MS1 run on CaCuPtSi2 (I-4m2) finished: E_f = -0.59 eV atom⁻¹
DFT (LDA) run on In5AlAs6 (P3m1) finished: E_f = -0.23 eV atom⁻¹
optPBE-vdW run on Cu3SbTe4 (P-43m) finished: E_f = -0.05 eV atom⁻¹
PET-OMAD-S (machine-learned potential) run on La2CdAl7 (P4mm) finished: E_f = -0.26 eV atom⁻¹
r2SCAN+D3(BJ)-ATM+SOC run on ordered RbAuSe0.5Te0.25S0.25 (Imm2) finished: E_f = -0.82 eV atom⁻¹
SCAN+rVV10 run on MnNiPdS6 (P312) (remark: not the ground state) finished: E_f = -0.51 eV atom⁻¹
SevenNet-l3i5 (machine-learned potential) run on Ba3In4O9 (R32) finished: E_f = -1.96 eV atom⁻¹
hybrid DFT (HSE06) run on Mg2Ta2O7 (C2/m) finished: E_f = -2.89 eV atom⁻¹
SevenNet-0 (machine-learned potential) run on ThCr2Si2-type SrCo2Si2 finished: E_f = -0.55 eV atom⁻¹
TPSS run on NbPd5Zn (P4/mmm) finished: E_f = -0.38 eV atom⁻¹
WC run on AgCuTlInSe4 (I-4) (remark: doubtful: it includes the strain energy of another functional's geometry) finished: E_f = -0.27 eV atom⁻¹
hybrid DFT (HSE06) run on Au2InSnSb2 (R3m) finished: E_f = -0.04 eV atom⁻¹